DFT results

Crystal, Space group, Case, experiment, Theory, Remark, Calculated band gap [eV]
MnFe₅PtCo, "Amm2, no. 38", at 2.5 GPa, -, r²SCAN, -, 0.00
CdSiAs₂, "Amm2, no. 38", -, CdSiAs2 (I-42d): band gap 1.6 eV, PBEsol+D3(BJ), -, 0.00
Ba2SrRuS6, R-3, -, -, r²SCAN, -, 0.00
Cs₂PdS₂, "Cmc2₁, no. 36", -, -, GGA-PBEsol, -, 1.02
B19 MoIr, Pmma, -, "band gap 0 eV (a metal, no gap)", WC, -, 0.00
WMo₂Ni, "R3̄m, no. 166", -, -, vdW-DF-cx, -, 0.00
HfPd, "Pmma, no. 51", on the lattice of TiPd, -, HSE, -, 0.00
Ni3Sn-type Ti₃In, -, -, -, DFT-LDA, -, 0.00
Ni₆AgAl₂, "Fmmm, no. 69", -, -, PBEsol+DMFT, -, 0.00
LiAg₂TlSe₂, "P3̄m1, no. 164", -, -, r²SCAN, -, 0.39
scheelite-type BaWO₄, -, "-3.6% uniaxial strain along [001], other dimensions held", -, DFT-LDA, -, 4.64
Sc6CrIr5, Immm, at 6 GPa, -, MVS, -, 0.00
CsCrTe₂, "R3m, no. 160", -, -, PBEsol+DMFT, -, 0.81
BePb5S4Te2, P3m1, -, -, HSE, -, 1.18
Cu2CdSiTe4, Ama2, -, -, HSE, -, 1.09
ordered SnS₀.₂Te₀.₈, "R3̄m, no. 166", at 2 GPa, -, HSE, -, 0.00
Pb₃SnHgTe₅, "R3m, no. 160", -, -, OFR2, doubtful: the gap is so narrow that the bands may be crossed or inverted, 0.03
AuCl₃, "P2₁/c, no. 14", at 0.5 GPa, -, HSE06+D3, -, 2.54
NbPdSi, "Pnma, no. 62", -, -, MS-B86bl, -, 0.00
chalcopyrite CuGaTe2, I-42d, +1.5% uniaxial strain along [100], "unstrained CuGaTe2 (chalcopyrite, I-42d): band gap 1.24 eV (direct)", TASK, -, 1.05
C2HgN2Se2, P21/c, -, -, r2SCAN+D3(BJ), -, 2.42
Ba₃SSe₂, "Immm, no. 71", -, -, vdW-DF-C09, -, 2.25
WV2C, Cmcm, +3% uniaxial strain along [100], -, BLYP, -, 0.00
HfIrSb, P42/mmc, -, -, HSE12s, -, 0.00
ScAgCd₂, "Fm3̄m, no. 225", -, -, HSE, -, 0.00
Ti4SnS10, C2/m, +3.6% biaxial strain in the (001) plane, -, HSE06+D3, -, 0.98
C10H18Br2Sb4Te2Sn, P-1, -, -, DD-r2SCANH, -, 1.90
Li3MgO, Pm-3m, -, -, HSE, -, 0.00
CuZr₂Sb₃, "P4̄m2, no. 115", -, -, SCAN+rVV10, -, 0.00
ordered Zr₀.₅Ti₀.₅Te₂, "P2/m, no. 10", -, -, HSE06+D3(BJ), -, 0.00
Ac₂SeTeH₂, "P3̄m1, no. 164", on the lattice of Ac2SeTeF2, -, HSE, -, 2.93
NiPt₅Zn₄, "P4/mmm, no. 123", -, -, PBEsol+DMFT, -, 0.00